rev-vdW-DF2 predicts that Hf(HCl)Cp(NH)Cl2 adsorbed on Hf/N-terminated HfN(100) (remark: an adsorbate's ring lies on the surface, and has nearly left its metal; some starts fell apart, so it may be short-lived) has an internal Hf-C bond length of the adsorbate of 2.50 Å, an internal Hf-H bond length of the adsorbate of 2.09 Å, an internal C-H bond length of the adsorbate of 1.17 Å, a maximum Hf-Cl bond length within the adsorbate of 2.87 Å, an internal Cl-H bond length of the adsorbate of 1.31 Å and an internal Hf-N bond length of the adsorbate of 1.99 Å.